{"formula": "amorphous In64Hf19Si17 oxide", "xc": "r2SCAN+rVV10", "remark": "a learned potential made the glass", "specific mass [g/cc]": 6.57}
{"formula": "amorphous La2Si2O7", "case": "interstitial H, mean over sites", "xc": "HSE06", "remark": "this method missed its lab check; a learned potential made the glass", "vertical charge transition level above the VBM, charge -1 to 0 [eV]": 0.24, "EC − Et, vertical transition -1 → 0 [eV]": 5.65}
{"formula": "amorphous yttrium-oxygen (40 at.% Y and 60 at.% O)", "case": "tin on the yttrium site, mean over sites", "xc": "HSE06", "remark": "this method failed its lab check; a learned potential made the glass", "E(+1/0) - E_VBM [eV]": 3.67, "E_CBM - E(+1/0) [eV]": 1.49, "E(0/-1) - E_VBM [eV]": 2.60, "E_CBM - E(0/-1) [eV]": 2.56, "E(+1/-1) - E_VBM [eV]": 3.13, "E_CBM - E(+1/-1) [eV]": 2.02}
{"formula": "a-Ti–N (66 at.% Ti and 34 at.% N)", "xc": "r²SCAN", "remark": "a learned potential made the glass", "gravimetric density [g/cc]": 4.799, "⟨CN⟩": 10.57, "mean bond length ⟨d⟩ [Å]": 2.616, "formation energy E_f [eV atom⁻¹]": -1.150}
{"formula": "a-Ga–Ge–Te–Se (11 at.% Ga, 19 at.% Ge, 58 at.% Te and 12 at.% Se)", "xc": "r2SCAN+rVV10", "remark": "a learned potential made the glass", "specific mass [g/cc]": 5.26}
{"formula": "a-B-Ca-Al-O-N (cation ratio B:Ca:Al = 58:37:5, N/(N+O) = 0.44)", "xc": "r2SCAN+rVV10", "remark": "a learned potential made the glass", "Born effective charge averaged over Al atoms [e]": 2.65, "Born effective charge averaged over B atoms [e]": 1.91, "Born effective charge averaged over Ca atoms [e]": 2.38, "Born effective charge averaged over N atoms [e]": -2.11, "Born effective charge averaged over O atoms [e]": -1.86}
{"formula": "amorphous Ni50Ta50", "xc": "r²SCAN", "remark": "a learned potential made the glass; some cells are partly ordered; not converged", "thermoelectric power at 300 K [uV/K]": 0.8}
{"formula": "a-Si₀.₄₂Al₀.₃₄Mg₀.₂₄Ox", "xc": "r2SCAN+rVV10", "remark": "a learned potential made the glass", "specific mass [g/cc]": 2.75}
{"formula": "amorphous aluminum lanthanum oxide (La/(Al+La) = 0.05)", "xc": "r2SCAN+rVV10", "remark": "a learned potential made the glass", "constant-volume specific heat (harmonic approximation, 500 K) [J g⁻¹ K⁻¹]": 0.921, "constant-volume specific heat (harmonic approximation, 600 K) [J g⁻¹ K⁻¹]": 0.969}
{"formula": "amorphous Sn73W14Zn13 oxide", "xc": "r2SCAN+rVV10", "remark": "a learned potential made the glass", "gravimetric density [g/cc]": 6.467, "modulus of elasticity [GPa]": 105.045, "average cation CN": 5.540, "mean bond length ⟨d⟩ [Å]": 2.028, "formation energy E_f [eV atom⁻¹]": -1.800}
{"formula": "a-Si₀.₅₁B₀.₂₇Ca₀.₂₂Ox", "xc": "r2SCAN+rVV10", "remark": "a learned potential made the glass", "constant-volume specific heat (harmonic approximation, 500 K) [J g⁻¹ K⁻¹]": 0.988, "constant-volume specific heat (harmonic approximation, 600 K) [J g⁻¹ K⁻¹]": 1.05}
{"formula": "amorphous Sb40Se36S24", "xc": "r2SCAN with HSE06's shift", "remark": "a learned potential made the glass; this method failed a lab check: Tauc gap, between like materials", "calculated Tauc gap energy ET [eV]": 1.640}